Sc3FeO6 (Cmc2_1, #36) (FM) was studied in MS0, where its calculated electronic band gap equals 2.25 eV.
ZnO2 (Pa-3, #205) (+1% axial strain in the [110] direction) was studied in PBEsol, where its optical reflectivity at a wavelength of 589 nm equals 13.93 %, its refractive index at 589 nm equals 2.191, its k at 589 nm equals 0.000, its refractive index at 193 nm equals 2.136 and its k at 193 nm equals 0.569.
In4AlP3Sb2 (I-4m2, #119) was studied in r2SCAN, where its compression modulus equals 60 GPa.
Within r2SCAN, Ga2Al2N3P (R3m) (+0.5% biaxial strain in the (0001) plane) is found to have a calculated electronic band gap of 0.00 eV.
An atomically thin sheet of ordered W0.5Mo0.5O3 (+0.8% in-plane biaxial strain) was studied in PBEsol (remark: doubtful), where its ionization energy equals 8.24 eV.
Li2SiTe3 (Imm2, #44) was studied in r2SCAN, where its E_f equals -0.63 eV atom⁻¹.
InBi4Se7 (P-3m1) (-2% biaxial strain in the (0001) plane) was studied in rVV10 (remark: doubtful: the average over energy may be far from the value at the Fermi level itself, and can even change the other way), where its electronic density of states near the Fermi level (within about 0.4 eV) equals 0.237 states/eV per atom.
Within r2SCAN, V5Si (Cmmm) is found to have an atomic volume of 13.1 Å3/atom.